La4As2SbBi (space group P2/m), -2.4% uniaxial strain along [100] / PET-OMAD-S (machine-learned potential) / strain energy: 1.287 meV atom⁻¹ / uniaxial stress (tension positive): -0.507 GPa
87R-silicon carbide, +2.4% biaxial strain in the (0001) plane / DFT-r2SCAN / strain energy: 21.91 meV atom⁻¹ / mean in-plane normal stress in the tension-positive convention: 13.49 GPa
Hg4SSeTe2 (space group I-4), +0.8% biaxial strain in the (100) plane / Stillinger-Weber (force field) / strain energy: 0.716 meV atom⁻¹ / mean in-plane normal stress in the tension-positive convention: 0.463 GPa
SnGe (space group Amm2), -0.5% uniaxial strain along [100] / GFN1-xTB (tight binding) / strain energy: 0.164 meV atom⁻¹ / uniaxial stress (tension positive): -0.572 GPa
CuAu-ordered Ga$_{2}$PAs, -2% biaxial strain in the (001) plane / r2SCAN+rVV10 / strain energy: 8.100 meV atom⁻¹ / mean in-plane normal stress in the tension-positive convention: -2.918 GPa
Li$_{2}$HgGeS$_{2}$Se$_{2}$ (space group Fmm2, #42), +2% biaxial strain in the (001) plane / CHGNet 0.3.0 (machine-learned potential) / strain energy: 1.081 meV atom⁻¹ / mean in-plane normal stress in the tension-positive convention: 0.341 GPa
Cd$_{5}$SeTe$_{4}$ (space group I$\bar{4}$, #82), +4.5% shear strain between [110] and [001] / PET-MAD-S 1.6+D3(BJ) (machine-learned potential) / strain energy: 4.073 meV atom⁻¹ / τ: 0.867 GPa
Ba4SnGe3O12 (space group P1), +2% biaxial strain in the (001) plane / DFT-HSE06 (remark: doubtful: two programs disagree under PBEsol) / strain energy: 3.395 meV atom⁻¹